cubic Ag3Zn intermetallic in #221, (111) slab, 9.2 Å thick layer
functional: DFT-PBEsol
nearest-neighbor distance averaged over all atoms: 2.804 Å
z_max − z_min of the slab's atomic positions: 6.925 Å
minimum interatomic distance: 2.795 Å

tetragonal TiWRu2 intermetallic in #123, (110) slab, 6.3 Å thick layer
functional: DFT-PBEsol
E_surf: 2.7 J m⁻²

orthorhombic osmium diboride, B_i (q = 0) defect, osmium-rich, 24 atoms/cell
functional: DFT-PBE
remark: doubtful: it includes the strain energy of another functional's geometry
defect formation enthalpy ΔHf: 4.0 eV

ZnO (zinc(II) oxide), (10-10) slab, 11.2 Å thick layer
functional: HSE06@PBE
calculated bandgap: 2.6 eV
observed: bulk ZnO (wurtzite, P63mc): band gap = 3.2 eV